DFT results

Task: estimate the r²SCAN result for W segregated to the coincidence interface between Rh(111) and Ti(0001) (lowest-energy site, 1 solute per 1.00 nm², 16:13 coincidence of surface cells, 13.9° rotation, Ti strained 1.6% and 1.6%) (remark: an idealized interface, with no sites tried inside the Ti).
Answer: distance between the tungsten solute and its closest rhodium neighbor 2.65 Å, Bader partial charge of the W impurity atom 1.14 e, Hirshfeld spin moment of the W solute 0.00 Bohr magnetons and V$_{Voronoi}$ of the W solute 13.7 Å3